DFT results

crystal  method  remark  base-10 logarithm of the desorption rate constant in s⁻¹ at 200 °C  base-10 logarithm of the desorption rate constant in s⁻¹ at 300 °C  base-10 logarithm of the desorption rate constant in s⁻¹ at 400 °C
adsorbed CH2CHCCH on Al-terminated Ni2Al3(10-11)  detailed balance with unit sticking on r²SCAN+rVV10//rev-vdW-DF2  the same calculation in rev-vdW-DF2 missed its lab check on binding energies  -22.3  -15.1  -10.0
CH3CH2CH3 adsorbed on Al/Cu-terminated θ-CuAl2(101)  detailed balance with unit sticking on r²SCAN+rVV10//rev-vdW-DF2  the same calculation in rev-vdW-DF2 missed its lab check on binding energies  12.4  12.7  12.9
adsorbed RuO3 on Al/Ru-terminated RuAl(110)  detailed balance with unit sticking on RPBE//rev-vdW-DF2  the same calculation in rev-vdW-DF2 missed its lab check on binding energies; some starts fell apart, so it may be short-lived  -22.9  -15.8  -10.8